Simulation summary

Formula  Space group  System  Functional  E_strain [meV per atom]  Average of the two in-plane principal stresses (tension taken as positive) [GPa]
BaCaTi2O6  P4/mmm  +4.5% biaxial strain in the (110) plane, other dimensions held  r2SCAN meta-GGA  59.12  16.04